Crystal	Symmetry	Case	Method	Remark	Result
Ti3Al5	Pmmm	+3% (010) biaxial strain	DFT (PBEsol)	-	longest Al–neighbour distance in the first coordination sphere 2.943 Å; strain perpendicular to the (010) plane -2.283 %
Sc2InAl3N6	Amm2	+2% (001) biaxial strain	DFT (PBE)	doubtful	longest Al–neighbour distance in the first coordination sphere 2.244 Å